Calculated properties

single Ar atom inserted into amorphous TaN, in one cell, at the most stable site, with nearby atoms N 2.69, N 2.74, N 2.74, N 2.75, N 2.78, N 2.80, Ta 2.93, Ta 2.94, Ta 2.98, N 3.09, Ta 3.09, Ta 3.10, Ta 3.13, Ta 3.35, Ta 3.36, Ta 3.42 Å away, without zero-point energy by RPBE on rescaled r2SCAN geometries (remark: not checked against measurements; a most stable site has a host atom moved to another place, and a lower one may have been missed; a learned potential made the glass) → solution energy at the most stable site per atom, relative to Ar gas 4.39 eV
diffusion of the interstitial O along the coincidence interface of Al3Sc(111) with Ti(0001), domain matching at 1:4 surface unit cells, 0° twist, Ti carrying strains of -1.6% and -1.6% by DFT (PBEsol) (remark: the same calculation in r2SCAN missed its lab check; an idealized interface; the defect probably lies lower away from the interface) → migration activation energy Ea,m parallel to [101̄] 1.03 eV, migration activation energy Ea,m parallel to [1̄21̄] 1.03 eV, lowest activation energy for migration along the boundary minus that in the bulk 0.61 eV, migration barrier in the easiest direction minus the bulk's, plus the segregation energy -1.02 eV
hydroxylated α-cristobalite SiO₂(101) (single silanols, 4.9 OH/nm²), band of the antisymmetric C-H stretch of CH3 bonded to C (4 modes per cell) at the reacting site after the step O-SiMe3* + AlMe2(OiPr) → O-AlMe(OiPr)* + SiMe4 (earlier: SiMe3(NMe2) binds at O-H and loses NMe2 as HNMe2), slab model with a cell area of 1.6 nm² by DFT (PBEsol) (remark: not checked against measurements; the product may have lower forms; rough, from few k-points) → IR intensity per cell summed over both in-plane directions 47 km/mol
a-InGaZnO (In:Ga:Zn = 1:1:2), O atom (bonded to 1 In, 1 Ga and 2 Zn; 2.91 Å from the defect) at an O vacancy holding one H (charge -1; as H on metal; the missing O was bonded to 1 In, 1 Ga and 2 Zn; nearest metals In at 1.7 Å, Zn at 2.1 Å, Zn at 2.2 Å, Ga at 2.6 Å and Ga at 3.5 Å) by LAK on r2SCAN geometries (remark: such values missed their lab check; a learned potential made the glass; metals trap two of the electrons, and in HSE06 such forms are almost never as stable as charge +1) → ¹⁷O quadrupole coupling constant (C_Q) 4.01 MHz
antiparallel MgBr₂/GaSe heterobilayer with AbbA BaC stacking (MgBr₂ on top), anion positions in capital letters, lowest plane first, strained to remove the lattice mismatch by HSE06 on r2SCAN+rVV10 geometries (remark: not checked against measurements) → calculated energy gap 2.79 eV
bare θ-TaN(0001), Ta-terminated, etch step SF6(g) → 3 F (each on 1 Ta) + SF3 (near the surface, with no covalent bond to it), where the SF3 is held as a cation (SF6 breaking its S-F bond), in-plane supercell area: 0.89 nm2 by transition-state theory on r2SCAN+rVV10 (remark: not checked against measurements; its electronic state is in doubt; the surface is metastable, as it has a lower form) → log10 of the pseudo-first-order rate constant in s⁻¹ per free site, from the gas at 1 Torr and 250 °C 4.4, log10 of the pseudo-first-order rate constant in s⁻¹ per free site, from the gas at 1 Torr and 600 °C 4.3
gas-phase dissociation Nb(vinyl)F4 → Nb(vinyl)F3 + F by CCSD(T)//ωB97X-D3(BJ) (remark: not checked against measurements) → BDE(0 K) 5.36 eV
c-BN, interstitial nitrogen, defect charge 0, point symmetry 222, nearly -42m by PBEsol at r2SCAN's lattice → N–N bond length at the defect 1.273 Å
M-phase (P21/c) Hf₀.₅Zr₀.₅O₂ (111) film with 6 layers of metal ions and vacuum on both sides, Hf and Zr in alternate planes, bare, 1 Sr on Hf sites and 1 O vacancy per 49 Å² cell, dopants in the second cation layer by one-shot HSE06 on r2SCAN+rVV10 orbitals and geometries (remark: the same calculation in r2SCAN+rVV10 missed its lab check) → energy of segregation from the centre of the film (negative if favourable) -1.445 eV per Sr
amorphous In-Ga-Zn oxide (In:Ga:Zn = 4:1:1), O atom (of a hydroxyl; neighbours Ga at 1.93 Å (which has 5 O), In at 2.25 Å (6 O); H at 0.971 Å; 0.97 Å from the defect) at interstitial H (charge +1; as a hydroxyl; nearest metals Ga at 2.3 Å, Ga at 2.6 Å, In at 2.7 Å, Zn at 3.2 Å and In at 3.2 Å) by r2SCAN with a full core hole (remark: such values missed their lab check; a learned potential made the glass) → O K-edge onset energy relative to that of the same atom in the defect-free cell 1.64 eV, defect-induced shift of the same atom's O K-edge absorption centroid 1.21 eV
pseudomorphic Al₀.₂₅Ga₀.₇₅N/GaN(0001), interstitial H (charge +1; 0.2 Å into the Al0.25Ga0.75N from the interface at the Ga face (0001) of GaN; nearest its centre are H at 0.0 Å, N at 1.0 Å and Ga at 1.9 Å) in a stack by PBEsol on HSE06 geometries (remark: atoms' shifts narrowly missed their lab check; one small model of the interface; the alloy is an ordered stand-in) → initial-state shift in the 1s binding energy of one nitrogen atom caused by the defect centered 1.0 Å away 0.71 eV, initial-state shift in the 2p binding energy of one gallium atom caused by the defect centered 1.9 Å away 1.21 eV, mean defect-induced chemical shift of the gallium 2p binding energy (initial state, 3 atoms at 2.4 Å from the defect centre) 0.36 eV, mean defect-induced chemical shift of the nitrogen 1s binding energy (initial state, 3 atoms at 2.7 Å from the defect centre) 0.56 eV, mean defect-induced chemical shift of the nitrogen 1s binding energy (initial state, 6 atoms at 3.3 Å from the defect centre) 0.32 eV, mean defect-induced chemical shift of the gallium 2p binding energy (initial state, 2 atoms at 3.4 Å from the defect centre) 0.33 eV
thermal ALD of NiAl on Al-terminated NiAl(100) from Ni(EtCp)2, then AlCl3, then H2, doses: 10 Pa for 2 s then 100 Pa for 10 s then 100 Pa for 10 s, with 5 s purges by a mean-field microkinetic model on rev-vdW-DF2 (worse than guessing on published processes) (remark: this model missed its lab check; the model has no sink for the precursor's carbon, so any that stays limits growth; no growth of NiAl; that may be false, as this functional puts deposition too far uphill) → net per-cycle Al growth at 100 °C 0.00 atoms/nm², net per-cycle Ni growth at 100 °C 0.00 atoms/nm²
MgZnO₂:Al (space group Pmc2₁) with Al substituting 6.25% of Zn, [Al_Zn] = 1.3×10²¹ cm⁻³, ordered alloy, neutral dopants in a periodic supercell, undoped r2SCAN lattice parameters, without SOC by TASK on r2SCAN geometries (remark: not checked against measurements) → no. of mobile electrons per dopant atom 1
fluorinated rutile SnO₂ (110) facet with 9.3 × 10¹⁴ F atoms/cm², reaction Sn* + 4 F* + 3 Ga(NMe2)3(g) → Sn vacancy + SnF(NMe2)3(g) + 3 GaF(NMe2)2(g) at a top Sn atom (originally bonded to 5 O and 1 F), in-plane supercell area: 1.29 nm2 by rev-vdW-DF2//r2SCAN+rVV10 (remark: r2SCAN+rVV10 missed its lab check on which materials etch; sensitive to the slab's thickness) → overall reaction energy, normalised to the number of atoms removed 3.99 eV
MgZnSe2 (P-4m2), interstitial Ni, an ordered alloy by hybrid DFT (HSE06) (remark: a lower state may be missing; this method missed its lab check on levels) → zero-phonon line energy E_ZPL for capture of a hole by the defect with charge 0 2.36 eV, Franck–Condon shift for hole capture at charge 0 0.52 eV, average vibrational quantum for hole capture by a center of charge 0 25 meV, lower bound to the Huang-Rhys S factor for hole capture at a centre in charge state 0 20.9, classical activation barrier to radiationless hole capture at a centre of charge 0 1.61 eV, luminescence peak if a centre of charge 0 captures a hole radiatively 1.83 eV
SrTiO₃ in the amorphous state, reaction Ti-O + NH3 → Ti-NH2 + H-O of one molecule with one Ti-O bond, for cleavage of one typical 1.78 Å bond between the Ti under attack (bound to 4 O) and the departing O (bound to 1 Ti and 3 Sr, at 99°, 108° and 133° to that bond) by r2SCAN on r2SCAN+rVV10 geometries (remark: the same calculation in r2SCAN+rVV10 missed its lab check on reaction energies; a learned potential made the glass; other bonds change too; the search is unsure in glasses with a metal; the attacked bond doesn't fully break) → reaction energy ΔE referenced to the isolated molecule and the bare glass, negative if favorable 1.73 eV
C₂SiTi₃ (P6₃/mmc), O trapped at a vacancy of Ti, most stable inequivalent Ti site, 3 Ti neighbours around O, a single Si moved off its own site onto an Ti site, including the vacancy formation energy, gaseous O₂ as O source, Ti removed to elemental Ti by r2SCAN+rVV10 on rescaled r2SCAN geometries (remark: not checked against measurements) → dissolution energy neglecting zero-point vibrations 0.81 eV, heat of solution with the ZPE correction calculated in r2SCAN 0.84 eV
ZrO2/SiO2 on Si(001), Si atom (bonded to 3 O at 1.62 to 1.67 Å and 1 Si at 2.51 Å; 1.4 Å from the defect's centre; 2.4 Å into the amorphous SiO2 from the Si/SiO2 interface at the channel's upper face) at an O vacancy (charge 0; 2.2 Å into the amorphous SiO2 from the Si/SiO2 interface at the channel's upper face) in a stack by HSE06 ΔSCF (remark: atoms' shifts narrowly missed their lab check; one small model of the interface; the frozen core made Si's shifts 12% too large in test molecules; includes this model's interface dipole) → Si 2p binding energy shift with respect to the average in the interior of defect-free silicon 3.17 eV
amorphous In-Ga oxide (In:Ga = 1:5), Ga atom (bonded to 4 O at 1.82 to 1.93 Å), defect-free, quenched sample 7 by r2SCAN with semicore states (remark: such values missed their lab check; a learned potential made the glass; the sign means little, as η is near 1) → C_Q (e²qQ/h) of ⁷¹Ga 24.1 MHz
surface-fluorinated monoclinic ZrO₂(1̄11) (F coverage: 18.0 atoms/nm²), ligand transfer F* + B(CH3)3 → CH3* + BF(CH3)2, which hands CH3 to a top Zr atom (originally bonded to 5 F and 3 O), in-plane supercell area: 1.33 nm2 by transition-state theory on RPBE//r2SCAN+rVV10 (remark: r2SCAN+rVV10 missed its lab check on barriers; the starting site has a lower form; the surface is metastable, as it has a lower form) → log10 of the pseudo-first-order rate constant in s⁻¹ per free site, from the gas at 1 Torr and 150 °C -25.3, log10 of the pseudo-first-order rate constant in s⁻¹ per free site, from the gas at 1 Torr and 250 °C -20.6, log10 of the pseudo-first-order rate constant in s⁻¹ per free site, from the gas at 1 Torr and 350 °C -17.4
B₂H₆ on anatase TiO₂(101) with a fluorinated surface of 5.2 terminal F and 5.2 bridging F per nm², non-dissociative adsorption, θ = 0.86 nm⁻² by RPBE-D3//r2SCAN+rVV10 (remark: not checked against measurements) → E_ads (negative for stable adsorption) -0.23 eV
P on Si's site near the interface of HfO2 on Si(001), 0.4 Å into the Si from interface 1, the upper (001) face of Si against HfO2 by DFT (r2SCAN) (remark: one site in one model; includes a wider rearrangement of the stack; the same calculation in HSE06 missed its lab check) → ε(+1/-1) − E_VBM, Si 0.61 eV
gas-phase dipolar dissociation e⁻ + Ti(GeH₃)Cl₃ → TiCl₃⁻ + GeH₃⁺ + e⁻ by CCSD(T)//ωB97X-D3(BJ) (remark: not checked against measurements; a large triples correction) → thermodynamic threshold (T = 0 K) 7.80 eV
Si(100)-(2×1), with one NH2 and one H on each dimer, and every NH2 on the same side of the row, Cl atom (bonded to Si; Cl-Si 2.11 Å; one of 3 alike) of intact adsorbed SiCl4, coverage 0.85 per nm² by r2SCAN ΔSCF on r2SCAN+rVV10 geometries (remark: its lab check passed, but had no case like this) → binding energy Eb of the chlorine 2p3/2 level with respect to the vacuum level of the surface without adsorbates (calibrated to one measured line) 203.64 eV